Calculated properties

PBE run on Ge2ZrTiO6 [Amm2] finished: ρ_calc = 4.597 g/cm³, mean nearest-neighbor separation = 1.911 Å, unit cell dimension a = 7.761 Å, unit-cell parameter b = 5.731 Å, c = 6.178 Å, average Ge-site bond length (5 nearest neighbors) = 2.325 Å
MACE-MPA-0 (machine-learned potential) run on CuPt-ordered GaInAs2 [R3m] finished: lowest ω_opt(Γ) (< 0 if imaginary) = 48.73 cm⁻¹
LDA run on ScAlGaN₃ [Cm, #8] finished: CBM effective mass = 0.29 m_0
PBEsol run on NaFeSn₂O₆ [C2/c, #15], non-spin-polarized finished: total energy with respect to the ferromagnetically initialised solution = 188.8 meV per Fe atom